crystal & space group & case & theory & remark & result \\
\hline
pseudomorphic Zn/Au(110) & - & - & PBEsol & the same calculation in r2SCAN+rVV10 missed its lab check on wetting; two layers have merged into one denser, buckled layer; includes a change of the substrate itself; a form with a torn or sheared substrate is lower & energy per atom to add ML 2, referenced to strain-free bulk metal 0.19 eV \\
low-density amorphous InGaZnO4 (5.24 g/cm³) & - & Zn atom (bonded to 3 O and 1 H; to 4 O without the defect; 1.76 Å from the defect) at an O vacancy holding one H (charge -1; as H on metal; the missing O was bonded to 1 In, 1 Ga and 1 Zn; nearest metals Ga at 1.8 Å, Zn at 2.1 Å, In at 2.3 Å, Zn at 2.9 Å and Zn at 3.2 Å) & r2SCAN & such values missed their lab check; a learned potential made the glass; it may ionize in a larger cell; metals trap two of the electrons, and in HSE06 such forms are almost never as stable as charge +1 & ⁶⁷Zn quadrupolar coupling constant C_Q 24.1 MHz; quadrupole asymmetry parameter η 0.28 \\
alpha-aluminum(III) oxide & - & ruthenium replacing aluminum (Ru_Al), charge -1, atom: Al with 6 O at 1.80 to 2.00 Å, 3.3 Å from the defect & r2SCAN & - & ground-state Bader charge of Al 2.51 e; change in Al Bader charge relative to the perfect crystal 0.00 e \\
CH3N* dissociation to CH2N* + H* over Si-terminated HfSi(210) (lattice constants b < c < a) & - & - & rev-vdW-DF2 & - & carbon-hydrogen distance in the activated complex (bond being broken) 1.73 Å; magnitude of the imaginary vibrational wavenumber at the saddle point, slab kept rigid 969 cm⁻¹; net Bader charge of the adsorbate at the transition state -1.63 e; zero-point energy correction to the forward activation energy -0.16 eV \\
isolated neutral P–S atom pair & - & lowest electronic state found & scalar-relativistic r²SCAN & - & HOMO level at 0.4 Å separation -6.88 eV; HOMO level at 0.45 Å separation -5.78 eV; HOMO level at 0.5 Å separation -5.05 eV; HOMO level at 0.6 Å separation -5.29 eV; HOMO level at 0.7 Å separation -3.42 eV; HOMO level at 0.8 Å separation -2.18 eV \\
the reaction Al(C2H5)3Br* → Al(C2H5)2Br* + C2H5* on Al-terminated Al3Ta(110) & - & - & RPBE//rev-vdW-DF2 & only an estimate, as no saddle converged & reaction barrier measured from the adsorbed reactant 0.44 eV \\
NH2O⁻-mediated Si–O bond scission in the SiO2 model cluster Si(OSiH3)2(OH)-OSiH3 in water & - & 3 further explicit waters, etchant at 1 mol/L, associative path & PBE0-D3(BJ)/SMD//B3LYP-D4 & this method missed its lab check; B3LYP-D4 and ωB97M-V disagree, so the saddle may be misplaced; a lower path may exist & largest free energy barrier at 25 °C measured from the reactants or any preceding minimum 76.0 kJ mol⁻¹; log10 of the pseudo-first-order Eyring rate constant per bond in s⁻¹ at 25 °C and 1 mol/L etchant -0.5 \\
WF6 adsorbed on bare MgO(100) & - & coverage 0.71 per nm², intact & RPBE-D3//r²SCAN+rVV10 & not checked against measurements; a bond of the surface opens & ΔE_ads (negative means binding) -1.49 eV \\
α-cristobalite SiO2(101) with 4.9 single silanols per nm² & - & Mo atom (in CH3Cl3MoO; bonded to O and 3 Cl, and to 2 O of the surface) of the adsorbed product of the step O-MoCl4* + MeOH → O-MoCl3(OMe)* + HCl (earlier: MoCl5 binds at O-H and loses Cl as HCl), coverage 0.61 per nm² & HSE06 ΔSCF on r²SCAN+rVV10 geometries & not checked against measurements; the product may have lower forms; about the mean of a spin-split line; functionals disagree widely; less sure for a transition metal in a compound & core-level Mo 3d5/2 binding-energy shift (relative to Mo bonded to 6 C in gaseous hexacarbonylmolybdenum) 4.12 eV \\
non-crystalline Ta2O5 with 4.7 surface OH groups per square nanometer & - & reaction O-H* + MoF6 → O-MoF5* + HF, 1.27 nm² cell & optB88-vdW//r²SCAN+rVV10 & not checked against measurements; one patch of a glass that a learned potential made; other bonds change too; the slab has a lower form & reaction energy with the products still adsorbed, referenced to the separated reactants -1.88 eV; reaction energy from the separated reactants to the separated products -1.39 eV; ΔE_des (gaseous product) 0.49 eV \\
Σ9 (114)[1-10] symmetric tilt grain boundary in fluorite NiSi2 & - & - & RPBE & not checked against measurements; a lower structure may exist; may depend on the cell's size & work of separation (W_sep) 1.82 J/m^2 \\
tungstia & P21/c & lithium interstitial defect (Li_i), with the pure elements as reservoirs & r²SCAN with HSE06 band edges & a lower state may be missing; not checked against measurements & defect formation energy at mid-gap -3.82 eV; stable charge state q at midgap EF 1 e \\
the gas-phase reaction W(NtBu)2I2 → W(NtBu)2I + I & - & - & ωB97M(2)//PBE0-D3(BJ) & - & bond dissociation enthalpy, ΔH_298 326.8 kJ mol⁻¹ \\
amorphous MoO3, OH coverage 4.1 nm⁻² (native MoOx model) & - & MoO2Cl2 adsorbed, 1.46 nm² cell & transition-state theory on r²SCAN+rVV10 & not checked against measurements; one patch of a glass that a learned potential made & Arrhenius desorption activation energy of the intact molecule at 250 °C 0.83 eV; log10(A_des / s⁻¹) for molecular desorption at 250 °C 17.6; log10(k_des/s⁻¹) for molecular desorption at 150 °C 7.7; log10(k_des/s⁻¹) for molecular desorption at 250 °C 9.6; log10(k_des/s⁻¹) for molecular desorption at 350 °C 10.9; log10(k_des/s⁻¹) for molecular desorption at 450 °C 11.8 \\
the reaction MoF* → Mo* + F* on Si-terminated Mo3Si(110) & - & - & optB88-vdW//rev-vdW-DF2 & the same calculation in rev-vdW-DF2 missed its lab check; the saddle has no imaginary mode on a rigid slab; an earlier saddle may be higher & reaction barrier measured from the adsorbed reactant 1.01 eV \\
first transition state in the aqueous cleavage of the Si-O bond of Si(CH2SiH3)(OH)2-OSiH3 (a cluster model of a low-k film or a silane's monolayer) by HF with H3O⁺ & - & 3 further explicit waters, etchant at 1 mol/L, its parts already together, associative path; at this point: Si-F forms and 3 H transfers & B3LYP-D4/C-PCM & - & distance between the central Si and the leaving O 1.632 Å; magnitude of the imaginary vibrational frequency 259 cm⁻¹; r(Si–F, forming) 2.165 Å; angle of the bond being formed to the leaving-group bond 84 ° \\